Calculated properties

rev-vdW-DF2 run on BH3 adsorbed on TiN(111), with a full layer of NH in the places of the next N, coverage 1.08 per nm², intact (remark: an idealized termination; a bond of the surface opens) finished: shortest bond from adsorbate B to surface N = 1.56 Å